Relaxed structures from a DFT study of a Si vacancy near the interface of Si4O5N2 on Si(001)

They can include metastable forms and reference structures, such as a clean host or a free molecule. Learned potentials proposed many of the starting structures, and made any amorphous part.

A periodic cell (H6N22O54Si153, charge +2), relaxed in r2SCAN:
235
Lattice="11.5491 0 0 0 11.5491 0 -0.5436 -0.5228 28.8671" pbc="T T T"
O 10.907 7.295 0.135
O 0.393 11.341 0.315
O 3.306 11.313 0.334
Si 10.296 11.417 0.487
Si 9.301 3.848 0.57
O 5.174 6.013 0.603
Si 4.592 7.524 0.644
Si 4.951 11.245 0.617
Si 2.2 3.558 0.653
Si 5.202 3.281 0.822
Si 9.463 7.438 0.973
Si 2.285 7.568 1.005
Si 1.846 11.34 1.122
Si 9.553 1.784 1.815
O 5.562 8.065 1.839
Si 5.479 5.224 2.048
Si 1.793 5.513 2.037
Si 9.536 9.566 1.951
Si 5.483 1.451 2.138
Si 1.834 1.819 2.24
Si 9.372 5.518 2.231
Si 5.53 9.651 2.294
Si 1.81 9.396 2.374
Si 7.575 1.704 3.277
Si 11.345 1.84 3.415
Si 11.395 5.54 3.432
Si 7.39 5.586 3.437
Si 7.608 9.638 3.402
Si 3.648 5.533 3.516
Si 11.323 9.435 3.502
Si 3.693 1.702 3.638
Si 3.674 9.537 3.737
Si 7.485 7.592 4.72
Si 7.564 -0.085 4.841
Si 7.482 3.628 4.762
Si 11.347 7.48 4.814
Si 11.347 11.42 4.787
Si 3.692 3.659 4.936
Si 11.365 3.681 4.873
Si 3.689 7.484 4.881
Si 3.628 11.412 5.055
Si 9.397 7.509 6.141
Si 9.403 3.672 6.185
Si 1.722 7.508 6.191
Si 5.623 7.53 6.199
Si 5.631 11.391 6.247
Si 9.461 11.413 6.21
Si 5.628 3.641 6.258
Si 1.734 3.654 6.253
Si 1.65 11.397 6.256
Si 1.694 9.44 7.548
Si 9.436 9.442 7.526
Si 1.709 1.736 7.618
Si 5.582 1.72 7.639
Si 9.443 1.758 7.597
Si 1.729 5.605 7.59
Si 5.62 5.61 7.585
Si 9.408 5.609 7.551
Si 5.595 9.441 7.582
Si 11.339 5.616 8.94
Si 7.526 9.43 8.928
Si 11.344 9.448 8.924
Si 3.619 9.458 8.9
Si 3.624 1.716 8.982
Si 7.511 1.693 8.963
Si 11.363 1.734 8.975
Si 3.664 5.622 8.954
Si 7.521 5.61 8.963
Si 7.477 3.64 10.247
Si -0.186 3.667 10.283
Si 3.611 3.669 10.303
Si 7.535 7.539 10.336
Si 3.608 7.579 10.316
Si 11.353 7.56 10.31
Si -0.171 11.342 10.336
Si 3.623 11.316 10.342
Si 7.547 11.303 10.348
Si 9.402 3.545 11.543
Si 5.556 3.639 11.614
Si 5.55 7.625 11.637
Si 1.695 3.709 11.71
Si 1.686 7.577 11.748
Si 9.471 7.553 11.709
Si 5.571 11.327 11.661
Si 9.486 11.277 11.726
Si 1.721 11.308 11.771
Si 9.436 5.469 12.783
Si 5.454 5.638 12.841
Si 5.598 1.703 12.982
Si 9.411 1.688 13.006
Si 1.742 1.753 13.04
Si 1.619 5.65 13.107
Si 5.661 9.472 13.14
Si 9.539 9.418 13.224
Si 1.701 9.415 13.276
Si 7.461 5.684 13.953
Si -0.209 1.675 14.347
Si 7.491 1.666 14.383
Si 3.704 1.807 14.358
Si 11.149 5.349 14.368
Si 3.607 5.7 14.37
Si 3.722 9.51 14.536
Si 7.599 9.574 14.557
Si -0.19 9.353 14.824
Si 7.352 3.805 15.274
Si 7.831 7.43 15.459
Si 3.715 3.763 15.71
Si 4.113 7.539 15.727
Si -0.218 -0.115 15.839
Si 3.769 -0.039 15.808
Si 11.193 3.449 15.811
Si 9.977 6.484 16.044
Si 7.643 -0.037 16.091
Si 9.046 3.785 16.796
Si 5.688 4.446 16.809
Si 1.744 3.417 16.939
Si 6.046 6.775 16.863
Si 1.759 0.14 17.007
H 1.799 1.762 16.96
Si 11.203 8.044 17.152
Si 5.594 0.012 17.314
N 9.354 5.401 17.323
Si 9.694 0.058 17.55
O 8.268 2.721 17.811
O 1.111 8.303 17.889
O 5.334 10.148 18.148
O 6.054 3.986 18.369
O 6.396 7.056 18.422
N 5.638 1.37 18.459
O 2.024 3.679 18.509
N 10.079 7.831 18.503
O 10.255 1.228 18.581
O 9.567 10.339 18.554
Si 6.875 2.613 18.656
Si 9.769 6.139 18.797
O 11.136 5.433 19.333
O 3.279 8.755 19.297
Si 1.835 0.043 19.381
Si 1.661 8.53 19.442
Si 9.448 9.046 19.535
Si 4.372 9.955 19.463
N 3.545 -0.065 19.608
Si 4.542 1.336 19.838
Si 7.193 7.124 19.834
N 1.059 1.567 19.95
Si 1.962 3.094 20.049
N 8.569 6.042 19.999
N 7.83 8.73 19.981
N 1.111 10.113 20.004
Si 10.877 1.423 20.086
O 7.376 2.362 20.155
O 1.278 7.197 20.35
N 3.508 2.568 20.598
Si 0.44 5.775 20.675
O 5.366 9.655 20.703
O 7.513 -0.269 20.805
H 6.168 6.85 20.839
O 10.171 2.618 20.91
O 1.374 4.406 20.883
O 10.346 9.167 20.919
O 10.622 0.124 20.998
Si 6.966 9.769 21.03
Si -0.088 10.313 21.242
Si 7.041 1.217 21.28
N 5.358 1.161 21.387
Si 9.056 5.731 21.634
N 10.793 5.949 21.939
H 2.87 0.595 22.111
Si 3.882 1.655 22.12
O 8.628 4.251 22.143
Si 9.252 2.767 22.27
O 8.117 6.782 22.439
O 8.015 1.715 22.466
O 7.237 9.299 22.563
O 0.639 10.448 22.676
O 5.643 7.41 23.34
Si 7.22 7.836 23.273
O 10.163 2.536 23.574
O 3.969 2.09 23.683
H 1.24 4.72 23.715
Si 10.986 6.205 23.657
O 10.845 7.784 24.035
Si 1.038 10.945 24.195
H 7.054 4.422 24.279
N 0.864 5.476 24.273
O 3.237 8.107 24.32
O 2.543 -0.027 24.399
O 9.646 5.584 24.361
O 0.061 0.612 24.602
Si 4.713 7.513 24.667
Si 10.48 1.713 24.933
N 7.848 7.769 24.866
Si 3.607 1.073 24.95
N 7.118 4.967 25.128
N 0.894 9.525 25.132
Si 8.397 6.102 25.264
Si 10.922 8.783 25.323
O 4.939 0.299 25.437
O 4.604 6.028 25.352
O 9.801 9.94 25.404
Si 2.208 8.521 25.53
O 9.207 0.944 25.575
N 5.393 8.617 25.803
Si 1.35 5.562 25.936
O 10.992 2.807 25.991
Si 7.075 8.84 26.001
N 7.284 10.563 26.013
Si 5.744 5.149 26.139
O 3.035 1.967 26.165
O 1.802 7.093 26.184
Si 8.911 11.036 26.221
O 2.482 4.489 26.383
Si 5.952 -0.075 26.664
O 10.882 7.933 26.694
O 2.978 9.377 26.654
N 5.108 3.682 26.789
N 8.882 6.159 26.892
Si 3.409 3.315 27.018
N 0.012 5.272 26.989
Si 4.474 9.093 27.163
O 6.509 1.3 27.324
Si -0.391 3.64 27.354
O 6.302 6.034 27.392
Si 10.463 6.527 27.393
O 7.48 8.38 27.515
O 9.244 11.032 27.817
Si 6.089 2.762 27.923
Si 7.64 6.792 27.904
N 5.114 10.531 27.883
O 0.728 2.848 28.201
O 4.396 7.881 28.216
O 9.906 3.629 28.349
O 7.44 3.459 28.476
H 1.215 7.274 28.517
N 3.196 3.007 28.739

A periodic cell (H6N22O54Si153, charge -2), relaxed in r2SCAN:
235
Lattice="11.5491 0 0 0 11.5491 0 -0.5436 -0.5228 28.8671" pbc="T T T"
O 10.905 7.291 0.123
O 3.299 11.344 0.322
O 0.397 11.375 0.308
Si 9.303 3.845 0.547
Si 10.299 11.429 0.512
O 5.147 6.05 0.599
Si 4.942 11.266 0.63
Si 2.195 3.586 0.665
Si 4.57 7.561 0.66
Si 5.187 3.304 0.828
Si 9.469 7.461 0.982
Si 2.272 7.623 1.031
Si 1.846 11.38 1.134
Si 9.559 1.808 1.819
O 5.553 8.104 1.84
Si 5.469 5.258 2.046
Si 1.796 5.557 2.035
Si 9.552 9.591 1.97
Si 5.479 1.48 2.141
Si 1.84 1.857 2.248
Si 9.384 5.53 2.21
Si 5.531 9.692 2.304
Si 1.822 9.459 2.404
Si 7.577 1.753 3.281
Si 11.351 1.89 3.426
Si 7.396 5.629 3.419
Si 11.398 5.589 3.436
Si 7.613 9.684 3.413
Si 3.652 5.593 3.524
Si 11.337 9.487 3.533
Si 3.697 1.758 3.653
Si 3.693 9.606 3.771
Si 7.495 7.635 4.724
Si 11.356 -0.065 4.808
Si 7.574 -0.027 4.85
Si 7.49 3.685 4.76
Si 11.349 7.529 4.83
Si 3.695 3.723 4.941
Si 11.371 3.738 4.877
Si 3.698 7.547 4.901
Si 3.642 -0.057 5.09
Si 9.472 -0.06 6.226
Si 9.41 3.743 6.191
Si 1.728 7.571 6.211
Si 5.639 7.597 6.218
Si 9.403 7.57 6.161
Si 1.659 -0.069 6.289
Si 5.653 -0.058 6.281
Si 1.737 3.726 6.263
Si 5.636 3.723 6.252
Si 9.44 9.52 7.538
Si 9.451 1.843 7.612
Si 1.731 5.671 7.612
Si 5.641 5.673 7.602
Si 9.415 5.673 7.574
Si 1.696 9.512 7.564
Si 5.613 9.529 7.589
Si 1.707 1.833 7.654
Si 5.616 1.845 7.669
Si 3.634 9.541 8.905
Si 7.539 9.537 8.946
Si 11.348 9.524 8.943
Si 3.645 1.831 8.994
Si 7.55 1.844 9.012
Si 11.355 1.848 9.017
Si 3.679 5.689 8.962
Si 7.535 5.685 8.994
Si 11.345 5.689 8.973
Si -0.184 -0.11 10.343
Si 3.628 -0.121 10.319
Si 7.529 -0.104 10.349
Si -0.192 7.636 10.333
Si 3.627 7.649 10.306
Si 7.55 7.634 10.328
Si -0.19 3.772 10.367
Si 3.621 3.766 10.355
Si 7.574 3.772 10.373
Si 5.593 3.722 11.642
Si 5.577 7.689 11.622
Si 1.738 -0.127 11.741
Si 5.554 -0.144 11.668
Si 9.454 -0.094 11.719
Si 1.722 7.626 11.73
Si 9.459 7.657 11.716
Si 1.698 3.828 11.783
Si 9.486 3.829 11.781
Si 5.539 5.718 12.856
Si 5.561 1.776 13.008
Si 1.719 1.833 13.072
Si 9.463 1.84 13.071
Si 9.653 5.788 13.118
Si 5.599 9.54 13.129
Si 9.51 9.568 13.125
Si 1.604 5.769 13.204
Si 1.687 9.516 13.166
Si 7.528 5.798 14.022
Si 3.696 5.701 14.289
Si 7.48 1.726 14.362
Si 3.669 1.832 14.417
Si -0.184 1.812 14.478
Si 3.672 9.455 14.516
Si 7.566 9.624 14.498
Si -0.209 9.245 14.582
Si -0.148 6.049 15.053
Si 7.341 3.856 15.252
Si 7.581 7.548 15.586
Si -0.189 -0.225 15.717
Si 3.618 3.821 15.719
Si 3.723 -0.094 15.78
Si -0.242 3.693 15.907
Si 3.738 7.458 15.865
Si 7.626 -0.025 16.033
Si 9.607 6.869 16.586
Si 9.061 3.752 16.743
Si 5.636 4.441 16.764
Si 1.66 6.712 16.762
Si 5.799 6.795 16.912
Si 1.725 0.18 16.966
H 1.731 1.674 17.039
Si 1.749 4.304 17.117
Si 5.57 -0.054 17.256
Si 9.72 -0.059 17.41
N 9.149 5.324 17.413
O 8.252 2.647 17.747
O 1.286 7.781 18.013
O 5.343 10.071 18.118
O 6.024 3.917 18.319
N 9.868 7.534 18.257
N 5.628 1.289 18.439
O 9.572 10.17 18.36
O 10.222 1.069 18.538
O 6.221 6.929 18.509
Si 6.862 2.555 18.587
O 2.11 3.6 18.575
Si 9.675 5.945 18.871
Si 1.841 -0.119 19.283
Si 9.459 8.844 19.263
O 11.07 5.306 19.422
O 3.376 8.594 19.4
Si 4.41 9.854 19.448
Si 1.756 8.29 19.474
N 3.55 -0.188 19.6
Si 4.53 1.228 19.796
Si 7.145 7.053 19.824
N 1.046 1.407 19.948
N 7.852 8.638 19.872
N 1.169 9.907 19.933
Si 10.869 1.241 20.022
Si 1.934 2.95 20.037
O 7.36 2.311 20.11
N 8.491 5.935 20.091
O 1.33 7.018 20.498
N 3.481 2.427 20.612
O 7.564 -0.337 20.727
Si 0.425 5.628 20.73
O 10.399 8.922 20.66
O 5.434 9.598 20.684
O 10.609 -0.097 20.892
O 10.159 2.419 20.898
O 1.306 4.228 20.949
H 6.2 6.886 20.931
Si 7.044 9.692 20.933
Si -0.086 10.096 21.092
Si 7.045 1.135 21.2
N 5.371 1.053 21.354
Si 9.015 5.621 21.68
N 10.754 5.845 21.985
H 2.936 0.403 22.117
Si 3.887 1.515 22.079
Si 9.244 2.632 22.233
O 8.632 4.123 22.167
O 7.999 1.597 22.428
O 7.333 9.213 22.481
O 8.095 6.629 22.566
O 0.587 10.281 22.593
O 5.632 7.433 23.347
Si 7.227 7.797 23.256
O 3.937 2.002 23.643
O 10.136 2.458 23.567
H 1.341 4.836 23.663
Si 10.953 6.154 23.668
O 10.768 7.745 24.017
Si 1.003 10.844 24.084
H 7.051 4.4 24.299
N 0.855 5.47 24.284
O 3.221 8.084 24.325
O 2.493 -0.093 24.38
O 9.657 5.528 24.446
O 0.02 0.506 24.509
Si 4.706 7.516 24.67
Si 3.565 1.014 24.916
Si 10.498 1.644 24.906
N 7.823 7.757 24.875
N 7.103 4.953 25.144
N 0.867 9.46 25.089
Si 8.38 6.091 25.276
Si 10.892 8.737 25.301
O 4.901 0.25 25.425
O 4.599 6.029 25.355
O 9.779 9.899 25.432
Si 2.188 8.49 25.532
O 9.231 0.911 25.608
N 5.369 8.626 25.808
Si 1.34 5.541 25.939
O -0.479 2.725 25.959
Si 7.054 8.835 26
N 7.27 10.56 26.015
O 3.029 1.938 26.136
Si 5.73 5.145 26.149
O 1.819 7.062 26.214
Si 8.903 11.009 26.245
O 2.468 4.457 26.364
O 2.948 9.374 26.643
Si 5.927 -0.08 26.654
O 10.886 7.884 26.67
N 5.09 3.675 26.78
N 8.855 6.157 26.908
Si 3.396 3.285 27.004
N -0.01 5.234 26.972
Si 4.446 9.107 27.165
O 6.478 1.305 27.297
Si -0.394 3.589 27.319
O 6.287 6.035 27.4
Si 10.447 6.493 27.389
O 7.455 8.382 27.516
O 9.224 11.003 27.839
Si 6.067 2.761 27.928
Si 7.623 6.799 27.923
N 5.092 10.541 27.88
O 0.71 2.845 28.22
O 9.857 3.56 28.248
O 4.375 7.894 28.212
O 7.416 3.458 28.48
H 1.199 7.346 28.545
N 3.183 3.01 28.723

A periodic cell (H6N22O54Si153, charge +2), relaxed in r2SCAN:
235
Lattice="11.5491 0 0 0 11.5491 0 -0.5436 -0.5228 28.8671" pbc="T T T"
O 10.91 7.284 0.117
O 3.31 11.334 0.339
O 0.408 11.363 0.323
Si 9.302 3.838 0.538
Si 10.311 11.418 0.506
O 5.163 6.039 0.606
Si 4.954 11.259 0.624
Si 2.196 3.578 0.674
Si 4.586 7.551 0.662
Si 5.183 3.292 0.821
Si 9.476 7.449 0.971
Si 2.288 7.608 1.032
Si 1.857 11.368 1.139
Si 9.572 1.798 1.816
O 5.563 8.09 1.854
Si 5.484 5.241 2.042
Si 1.814 5.546 2.048
Si 9.566 9.577 1.964
Si 5.492 1.47 2.144
Si 9.402 5.519 2.206
Si 1.856 1.843 2.262
Si 5.548 9.68 2.299
Si 1.839 9.442 2.408
Si 7.593 1.737 3.274
Si 11.362 1.875 3.424
Si 7.414 5.612 3.41
Si 11.413 5.575 3.431
Si 7.632 9.669 3.405
Si 3.674 5.574 3.529
Si 11.35 9.473 3.527
Si 3.719 1.738 3.659
Si 3.713 9.592 3.771
Si 7.514 3.67 4.749
Si 7.516 7.62 4.708
Si 11.373 -0.082 4.805
Si 7.594 -0.045 4.844
Si 11.37 7.513 4.82
Si 3.723 3.702 4.95
Si 11.391 3.724 4.872
Si 3.721 7.529 4.896
Si 3.67 -0.079 5.101
Si 9.422 7.554 6.142
Si 9.487 -0.079 6.221
Si 9.43 3.728 6.179
Si 1.749 7.554 6.196
Si 5.667 7.577 6.206
Si 1.678 -0.087 6.283
Si 5.687 -0.086 6.289
Si 1.758 3.707 6.256
Si 5.675 3.697 6.255
Si 9.464 9.494 7.523
Si 1.731 1.813 7.646
Si 9.472 1.831 7.596
Si 1.757 5.656 7.596
Si 5.675 5.657 7.59
Si 9.44 5.661 7.555
Si 1.721 9.49 7.552
Si 5.648 9.492 7.595
Si 5.665 1.817 7.68
Si 3.709 5.672 8.938
Si 11.367 5.674 8.948
Si 3.658 9.515 8.891
Si 11.369 9.508 8.924
Si 3.678 1.812 8.971
Si 7.605 1.808 9.036
Si 11.368 1.823 8.997
Si 7.572 5.668 8.986
Si 7.581 9.495 8.95
Si -0.164 -0.134 10.323
Si 3.679 -0.14 10.286
Si -0.181 3.753 10.329
Si 3.658 3.752 10.322
Si -0.157 7.62 10.309
Si 3.669 7.62 10.291
Si 7.602 -0.164 10.362
Si 7.587 3.767 10.367
Si 7.588 7.595 10.351
Si 5.607 -0.154 11.627
Si 5.607 3.716 11.637
Si 5.605 7.674 11.632
Si 1.773 -0.112 11.674
Si 1.714 3.779 11.717
Si 1.747 7.618 11.71
Si 9.53 7.627 11.738
Si 9.527 -0.186 11.771
Si 9.513 3.761 11.763
Si 5.512 5.704 12.866
Si 1.741 1.818 13.033
Si 5.597 1.755 12.965
Si 9.435 1.783 13.054
Si 1.644 5.711 13.116
Si 9.608 5.729 13.102
Si 1.838 9.546 13.085
Si 5.694 9.555 13.089
Si 9.594 9.458 13.242
Si 7.499 5.784 14.06
Si 3.7 1.82 14.344
Si 3.643 5.703 14.33
Si 7.47 1.718 14.372
Si -0.192 1.773 14.391
Si 3.775 9.517 14.457
Si 7.604 9.649 14.541
Si 0.055 9.406 14.642
Si -0.141 5.79 14.883
Si 7.271 3.848 15.269
Si 7.388 7.562 15.559
Si 3.656 3.763 15.694
Si -0.186 -0.122 15.809
Si 3.762 -0.053 15.763
Si 3.582 7.552 15.785
Si 11.198 3.585 15.885
Si 7.618 0.004 16.068
Si 1.113 7.729 16.192
Si 9.343 6.933 16.716
Si 8.966 3.751 16.761
Si 5.593 4.441 16.822
Si 1.771 0.132 16.987
H 1.816 1.746 16.968
Si 1.722 3.392 16.985
Si 5.628 6.807 16.982
Si 5.563 -0.019 17.293
N 9.134 5.338 17.39
Si 9.667 -0.04 17.473
O 8.217 2.669 17.786
O 1.066 8.1 17.813
O 5.304 10.098 18.103
N 9.75 7.55 18.296
O 6.006 3.945 18.357
O 9.502 10.167 18.369
N 5.59 1.324 18.453
O 6.187 6.945 18.512
O 10.193 1.093 18.559
Si 6.827 2.569 18.644
O 2.026 3.616 18.555
Si 9.624 5.93 18.906
O 3.259 8.657 19.221
Si 1.811 -0.053 19.345
Si 1.633 8.398 19.337
Si 9.371 8.877 19.335
O 11.027 5.289 19.373
Si 4.343 9.871 19.419
N 3.516 -0.154 19.593
Si 4.501 1.255 19.834
N 1.005 1.456 19.94
Si 7.083 7.039 19.874
N 7.776 8.633 19.917
N 1.094 9.988 19.901
Si 10.82 1.279 20.065
O 7.332 2.311 20.143
Si 1.908 2.99 20.073
N 8.429 5.906 20.088
O 1.227 7.076 20.271
N 3.453 2.466 20.613
O 7.475 -0.339 20.726
Si 0.379 5.676 20.68
O 10.364 8.957 20.666
O 5.34 9.568 20.657
O 10.559 -0.063 20.915
O 10.122 2.464 20.913
O 1.302 4.302 20.903
H 6.104 6.839 20.938
Si 6.946 9.695 20.972
Si -0.125 10.136 21.125
Si 7.009 1.137 21.246
N 5.328 1.078 21.374
Si 8.985 5.637 21.704
N 10.736 5.884 21.946
H 2.87 0.465 22.105
Si 3.851 1.553 22.118
O 8.596 4.142 22.183
Si 9.216 2.655 22.277
O 7.984 1.597 22.448
O 8.066 6.699 22.502
O 7.24 9.242 22.507
O 0.591 10.3 22.581
O 5.608 7.412 23.35
Si 7.189 7.811 23.282
O 10.126 2.476 23.583
O 3.919 2.022 23.668
H 1.241 4.738 23.692
Si 10.948 6.175 23.658
O 10.775 7.761 24
Si 1.004 10.852 24.101
H 7.031 4.392 24.301
N 0.84 5.471 24.264
O 3.211 8.09 24.324
O 2.497 -0.088 24.368
O 9.619 5.551 24.379
O 0.014 0.518 24.481
Si 4.688 7.508 24.682
Si 3.558 1.012 24.943
Si 10.499 1.646 24.921
N 7.816 7.76 24.875
N 7.087 4.957 25.137
N 0.864 9.467 25.086
Si 8.366 6.089 25.273
Si 10.887 8.744 25.3
O 4.903 0.254 25.425
O 4.579 6.025 25.369
O 9.776 9.905 25.419
Si 2.181 8.49 25.534
O 9.233 0.914 25.615
N 5.364 8.621 25.81
Si 1.331 5.535 25.929
O -0.456 2.721 25.961
Si 7.048 8.835 26.011
N 7.27 10.558 26.019
O 3.015 1.924 26.16
Si 5.718 5.142 26.153
O 1.8 7.058 26.198
Si 8.902 11.008 26.246
O 2.454 4.444 26.354
Si 5.93 -0.079 26.656
O 10.878 7.881 26.66
O 2.939 9.365 26.653
N 5.083 3.67 26.784
N 8.856 6.148 26.897
Si 3.388 3.284 27.006
N -0.014 5.228 26.968
Si 4.441 9.104 27.166
O 6.486 1.303 27.3
Si -0.395 3.586 27.323
O 6.284 6.029 27.402
Si 10.447 6.49 27.381
O 7.458 8.375 27.521
O 9.235 10.993 27.84
Si 6.064 2.755 27.924
Si 7.623 6.789 27.915
N 5.091 10.541 27.88
O 9.838 3.549 28.228
O 4.383 7.899 28.227
O 0.69 2.844 28.251
O 7.398 3.458 28.508
H 1.203 7.325 28.551
N 3.177 3.008 28.731

A periodic cell (H6N22O54Si153, charge +1, net moment 1 μB), relaxed in r2SCAN:
235
Lattice="11.5491 0 0 0 11.5491 0 -0.5436 -0.5228 28.8671" pbc="T T T"
O 10.926 7.284 0.102
O 3.322 11.336 0.333
O 0.422 11.367 0.315
Si 9.318 3.832 0.529
Si 10.326 11.413 0.509
O 5.169 6.038 0.603
Si 4.964 11.257 0.628
Si 2.202 3.585 0.684
Si 4.593 7.55 0.661
Si 5.186 3.293 0.829
Si 9.497 7.449 0.967
Si 2.296 7.611 1.03
Si 1.87 11.372 1.137
Si 9.588 1.796 1.809
O 5.575 8.088 1.848
Si 5.496 5.244 2.041
Si 1.826 5.552 2.048
Si 9.588 9.574 1.961
Si 5.503 1.469 2.142
Si 9.425 5.516 2.195
Si 1.869 1.845 2.26
Si 5.563 9.679 2.294
Si 1.853 9.447 2.402
Si 7.609 1.74 3.268
Si 11.376 1.877 3.422
Si 7.434 5.612 3.401
Si 11.429 5.577 3.431
Si 7.65 9.667 3.395
Si 3.688 5.582 3.526
Si 11.369 9.473 3.526
Si 3.731 1.742 3.658
Si 3.728 9.595 3.764
Si 7.531 3.673 4.744
Si 7.535 7.62 4.7
Si 11.391 -0.079 4.8
Si 7.616 -0.045 4.83
Si 11.389 7.515 4.817
Si 3.738 3.709 4.943
Si 11.408 3.726 4.869
Si 3.736 7.537 4.891
Si 3.685 -0.075 5.093
Si 9.443 7.556 6.136
Si 9.508 -0.078 6.213
Si 5.688 3.705 6.246
Si 9.448 3.732 6.178
Si 1.767 7.559 6.195
Si 5.684 7.58 6.195
Si 1.696 -0.083 6.278
Si 5.708 -0.085 6.269
Si 1.775 3.713 6.253
Si 1.739 9.497 7.548
Si 9.484 9.495 7.517
Si 1.755 1.818 7.639
Si 9.495 1.829 7.59
Si 1.778 5.663 7.595
Si 5.693 5.666 7.583
Si 9.458 5.668 7.553
Si 5.666 9.499 7.576
Si 5.686 1.815 7.654
Si -0.162 5.681 8.946
Si 3.731 5.678 8.935
Si -0.16 9.511 8.921
Si 3.682 9.521 8.878
Si 7.595 9.497 8.932
Si -0.155 1.824 8.992
Si 3.71 1.804 8.954
Si 7.617 1.821 9.011
Si 7.587 5.687 8.979
Si 7.601 -0.153 10.323
Si -0.143 -0.133 10.324
Si 3.692 -0.141 10.285
Si 3.718 3.739 10.297
Si -0.142 3.756 10.321
Si 7.618 3.778 10.344
Si -0.141 7.628 10.313
Si 3.689 7.637 10.283
Si 7.594 7.614 10.353
Si 5.628 -0.153 11.614
Si 5.657 3.743 11.634
Si 5.609 7.692 11.642
Si 9.511 -0.154 11.725
Si 1.792 -0.145 11.692
Si 1.786 3.742 11.671
Si 9.535 3.787 11.736
Si 1.777 7.616 11.697
Si 9.534 7.657 11.73
Si 5.653 1.764 12.932
Si 5.583 5.729 12.89
Si 1.778 1.804 13.024
Si 9.436 1.807 13.018
Si 1.777 5.665 13.037
Si 9.65 5.749 13.084
Si 1.83 9.513 13.128
Si 5.667 9.577 13.108
Si 9.541 9.524 13.208
Si 7.563 5.838 14.092
Si 3.769 1.817 14.299
Si -0.194 1.73 14.353
Si 7.5 1.739 14.381
Si 3.702 5.729 14.357
Si 3.759 9.533 14.517
Si 0.02 5.741 14.631
Si -0.035 9.49 14.595
Si 7.575 9.665 14.551
Si 7.232 3.879 15.244
Si 11.02 3.632 15.645
Si 7.527 7.6 15.639
Si 3.683 3.741 15.651
Si 3.742 -0.003 15.769
Si 3.841 7.56 15.822
Si -0.177 -0.078 15.867
Si 7.614 0.016 16.084
Si 0.092 7.71 16.192
Si 8.9 3.883 16.746
Si 5.587 4.455 16.824
H 0.489 3.482 16.87
Si 9.468 7.148 16.853
Si 1.783 0.48 16.982
Si 5.761 6.806 16.972
Si 2.028 2.872 17.064
Si 5.542 -0.001 17.294
N 9.17 5.452 17.368
Si 9.644 -0.05 17.536
O 0.986 8.067 17.606
O 8.232 2.772 17.808
O 5.266 10.113 18.099
O 5.983 3.943 18.362
N 5.581 1.331 18.47
O 6.18 6.95 18.544
N 9.706 7.567 18.533
O 9.433 10.17 18.456
O 10.162 1.098 18.611
Si 6.83 2.585 18.649
O 2.198 3.495 18.553
Si 9.55 5.915 18.949
O 3.148 8.688 19.107
Si 1.51 8.409 19.153
Si 1.767 -0.008 19.281
O 10.939 5.208 19.386
Si 4.261 9.866 19.38
Si 9.308 8.906 19.484
N 3.468 -0.146 19.595
N 0.99 10.015 19.777
Si 4.486 1.243 19.853
Si 7.04 7.008 19.923
N 0.983 1.486 19.978
N 7.712 8.61 20.025
Si 10.809 1.314 20.106
O 7.339 2.284 20.143
Si 1.93 2.985 20.093
N 8.344 5.823 20.123
O 1.122 7.094 20.13
Si 0.337 5.68 20.62
O 5.24 9.546 20.64
N 3.454 2.453 20.673
O 7.428 -0.375 20.751
O 1.316 4.342 20.84
O 10.306 9.026 20.803
O 10.099 2.503 20.941
O 10.564 -0.012 20.986
H 6.04 6.795 20.967
Si 6.836 9.682 21.012
Si -0.118 10.175 21.118
Si 7 1.117 21.25
N 5.323 1.054 21.39
Si 8.954 5.618 21.721
N 10.719 5.877 21.929
H 2.888 0.434 22.144
Si 3.854 1.532 22.146
Si 9.194 2.655 22.304
O 8.565 4.14 22.257
O 7.972 1.581 22.454
O 8.067 6.721 22.509
O 0.679 10.314 22.542
O 7.112 9.252 22.561
Si 7.159 7.801 23.295
O 5.596 7.34 23.374
O 10.112 2.465 23.604
H 1.311 4.825 23.64
Si 10.945 6.178 23.636
O 3.925 2.018 23.692
O 10.768 7.766 23.973
Si 1.028 10.845 24.08
H 7.026 4.399 24.303
N 0.835 5.474 24.253
O 3.211 8.072 24.329
O 2.51 -0.096 24.399
O 9.626 5.56 24.384
O 0.017 0.497 24.455
Si 4.682 7.486 24.701
Si 10.514 1.627 24.922
N 7.81 7.758 24.88
Si 3.569 1.008 24.962
N 7.086 4.96 25.142
N 0.868 9.457 25.064
Si 8.367 6.091 25.273
Si 10.889 8.738 25.277
O 4.918 0.253 25.435
O 4.569 6.015 25.409
O 9.778 9.897 25.413
Si 2.178 8.481 25.533
O 9.253 0.902 25.633
N 5.362 8.618 25.809
Si 1.332 5.526 25.917
O -0.417 2.692 25.961
Si 7.045 8.832 26.015
N 7.277 10.554 26.026
O 3.024 1.914 26.183
Si 5.724 5.136 26.169
O 1.805 7.048 26.201
O 2.453 4.433 26.345
Si 8.911 10.995 26.252
O 10.886 7.868 26.634
Si 5.942 -0.083 26.666
O 2.935 9.36 26.651
N 5.089 3.662 26.791
N -0.015 5.216 26.95
N 8.859 6.148 26.897
Si 3.392 3.283 27.014
Si 4.438 9.104 27.166
O 6.498 1.298 27.314
Si -0.385 3.573 27.314
O 6.294 6.02 27.417
Si 10.454 6.483 27.367
O 7.454 8.372 27.526
O 9.244 10.97 27.843
Si 6.068 2.75 27.935
Si 7.632 6.788 27.922
N 5.096 10.536 27.88
O 9.83 3.527 28.192
O 4.385 7.896 28.223
O 0.692 2.852 28.265
O 7.4 3.458 28.519
H 1.216 7.324 28.546
N 3.181 3.016 28.737
